DFT results

Q: What does r2SCAN give for a (10-10)-oriented surface of W$_{6}$Ta (R-3) (t$_{film}$ = 3.4 Å)?
A: The density of states within about 0.2 eV of the Fermi energy is 1.057 states/eV per atom.

Q: What does r2SCAN+SOC give for a (100)-oriented surface of AuRh$_{2}$Zr$_{2}$ (P4/mbm) (t$_{film}$ = 7.3 Å) (remark: doubtful: the cells may differ in a second way, such as a distortion that only some of them made, so their differences needn't come from the stated change)?
A: The work function is 3.83 eV.

Task: estimate the HSEsol result for a (010) film of Cd4ZnS5 (about 10 Å thick ({110} on the underlying cubic axes)).
Answer: calculated E$_{g}$ 2.61 eV

Task: estimate the r2SCAN+rVV10+SOC result for an Au dopant on a Cu site (next to 2 Al, 8 Cu and 2 Ni) in AlCu$_{6}$Ni (P4/mmm) (on 1 of 24 sublattice sites).
Answer: density of states within about 0.4 eV of the Fermi energy 0.368 states/eV per atom

Task: estimate the PBEsol result for zircon VScO$_{4}$.
Answer: enthalpy of formation -2.91 eV/atom

Task: estimate the HISS+SOC result for Mg substituting for Ca in BaCaGe (Pnma) (1 in 8).
Answer: calculated max. energy gap near E$_{F}$ 0.774 eV and calculated highest occupied to lowest unoccupied eigenvalue gap 0.774 eV

Q: What does HSE06 give for MgCa$_{4}$ (P-42$_{1}$c)?
A: The calculated E$_{g}$ is 0.00 eV.

Task: estimate the r2SCAN result for a Na dopant on a Sc site (site 1 of 2) in Sc$_{2}$S$_{3}$ (Fddd) (on 1 of 16 sublattice sites).
Answer: lattice constant a 7.399 Å, cell parameter along the b axis 10.42 Å, unit-cell parameter c 22.27 Å, avg. dopant–NN distance (6 neighbors) 2.726 Å and per-atom volume change ΔV/V$_{0}$ 0.500 %